Simulation summary

HfO2 [Pca21], Ta_Hf–Y_Hf complex by hybrid DFT (HSE06) (remark: some electrons of Ta_Hf–Y_Hf(-4) may be the host's own; some electrons of Ta_Hf–Y_Hf(-5) may be the host's own; Ta_Hf–Y_Hf(-5) may not be converged) -> (4-/5-) thermodynamic transition level above the valence band edge 5.67 eV, (4-/5-) thermodynamic transition level below the conduction band edge 0.41 eV
Ba2MgGe2O7 [P-421m], Sb on Ge's site by r2SCAN with HSE06 band edges -> emission linewidth at 300 K for hole capture by the 0 charge state 0.78 eV
PbTe0.114Se0.886 [Fm-3m], random alloy by r2SCAN+rVV10 -> average Pb–Te nearest-neighbor distance 3.18 Å, average Pb–Se nearest-neighbor distance 3.08 Å
S3SeZn4 [R3m], Va_Se center by r2SCAN with HSE06 band edges (remark: further charges may be stable) -> emission linewidth at 300 K for hole capture by the -2 charge state 0.37 eV